First-principles data

| Crystal | Symmetry | Theory | Energy of formation [eV per atom] |
|---|---|---|---|
| monoclinic CuGeAsTe | C2/m, No. 12 | r²SCAN+rVV10 | -0.04 |